Computed values

ReF6 adsorbed on α-cristobalite SiO2(101) with 4.9 single silanols per nm², coverage 0.61 per nm², intact | rev-vdW-DF2//r2SCAN+rVV10 (remark: the same calculation in r2SCAN+rVV10 missed its lab check) | adsorption energy (negative if bound) -0.27 eV
MoF$_6$_ad on the Si termination of tetragonal MoSi$_2$(112) already bearing H adatoms at an areal density of 7.3 nm⁻², lateral cell area: 1.24 nm² | optB88-vdW//rev-vdW-DF2 (remark: the same calculation in rev-vdW-DF2 missed its lab check on clean surfaces; the surface itself rearranges; the layer rearranges into a higher form than its reference, and a lower one may exist; a ligand has nearly left the adsorbed molecule) | adsorption energy (negative if bound) -1.86 eV | change in adsorption energy from the clean surface (positive if weaker) 0.83 eV
AlCl3/fluorinated α-Al2O3(0001) (15.3 bridging F nm⁻²), 0.73 intact molecules per nm² | RPBE-D3//r2SCAN+rVV10 (remark: not checked against measurements; counts from the monomer, though the vapour can be largely dimers) | adsorption energy (negative if bound) -0.31 eV
SiH3(NiPr2) adsorbed on hydroxylated anatase TiO2(001), with 4.7 terminal OH per nm², coverage 0.78 per nm², intact | RPBE-D3//r2SCAN+rVV10 (remark: not checked against measurements; the real surface's reconstruction is left out) | adsorption energy (negative if bound) -0.92 eV
1,3-dimethylimidazol-2-ylidene adsorbed on Si(100)-(2×1), with one Cl on each dimer atom, molecular adsorption, coverage 0.85 nm⁻² | RPBE-D3//r2SCAN+rVV10 (remark: not checked against measurements; a bond of the surface opens) | adsorption energy (negative if bound) -0.65 eV
atomic H adsorbed on β-Si3N4(0001) with 6.0 Cl and 6.0 NH per nm², adsorbate loading of 0.67 per nm² | rev-vdW-DF2//r2SCAN+rVV10 (remark: not checked against measurements) | adsorption energy (negative if bound) -0.07 eV | adsorption energy (against half a free H2 molecule) 2.36 eV
thiophene adsorbed on bare TiN(100), molecular adsorption, coverage 0.86 nm⁻² | vdW-DF2 (remark: the same calculation in r2SCAN+rVV10 missed its lab check) | adsorption energy (negative if bound) -0.57 eV
atomic H adsorbed on 4H-SiC(0001), with one H on each top Si atom, coverage 1.02 per nm² | ωB97M-V//r2SCAN+rVV10 (remark: not checked against measurements; at best metastable, as a reacted form is lower in r2SCAN+rVV10; a bond of the surface opens) | adsorption energy (negative if bound) 0.09 eV | adsorption energy (against half a free H2 molecule) 2.44 eV
GaMe adsorbed on bare Cu(111), molecular adsorption, coverage 1.14 nm⁻² | vdW-DF2 (remark: the same calculation in r2SCAN+rVV10 missed its lab check) | adsorption energy (negative if bound) -1.51 eV
SiI$_3$OH on the Si-terminated (110) surface of Mo$_3$Si | optB88-vdW//rev-vdW-DF2 (remark: the same calculation in rev-vdW-DF2 missed its lab check) | adsorption energy (negative if bound) -2.34 eV | formation energy (against H2O(g), SiH4(g), HI(g) and H2(g)) -5.25 eV
AlCpI2 adsorbed on Al/Rh-terminated RhAl(110) | optB88-vdW//rev-vdW-DF2 (remark: the same calculation in rev-vdW-DF2 missed its lab check; some starts fell apart, so it may be short-lived) | adsorption energy (negative if bound) -2.97 eV | formation energy (against Al(s), CH4(g), HI(g) and H2(g)) 0.72 eV
adsorbed CO on Ru(10$\bar{1}$5) with preadsorbed O at 14.8 atoms/nm², lateral cell area: 1.35 nm² | r2SCAN+rVV10//rev-vdW-DF2 (remark: the same calculation in rev-vdW-DF2 missed its lab check on clean surfaces; the search may have missed a lower arrangement of the layer) | adsorption energy (negative if bound) -1.48 eV | change in adsorption energy from the clean surface (positive if weaker) 0.93 eV
Hf(OtBu)4 adsorbed on W(110), with half a layer of O in threefold hollows (2×1), molecular adsorption, coverage 0.59 nm⁻² | r2SCAN+rVV10 (remark: not checked against measurements; at best metastable, as a reacted form is lower in r2SCAN+rVV10) | adsorption energy (negative if bound) -1.44 eV
B$_2$H$_6$ on the hydroxylated ($\bar{1}$11) facet of monoclinic-phase HfO$_2$ bearing both terminal (2.3 nm⁻²) and bridging (2.3 nm⁻²) OH, molecular adsorption, coverage 0.76 nm⁻² | ωB97M-V//r2SCAN+rVV10 (remark: not checked against measurements; at best metastable, as a reacted form is lower in r2SCAN+rVV10) | adsorption energy (negative if bound) -0.58 eV
surface-bound F atom on Si-terminated Mo$_5$Si$_3$(110) | RPBE//rev-vdW-DF2 (remark: the same calculation in rev-vdW-DF2 missed its lab check) | adsorption energy (negative if bound) -4.62 eV | formation energy (against HF(g) and H2(g)) -0.94 eV
Al(N(CH3)2)2(CH3) adsorbed on Al-terminated Al3Ti(110) | r2SCAN+rVV10//rev-vdW-DF2 (remark: the same calculation in rev-vdW-DF2 missed its lab check) | adsorption energy (negative if bound) -2.80 eV | formation energy (against Al(s), CH4(g), NH3(g) and H2(g)) 1.67 eV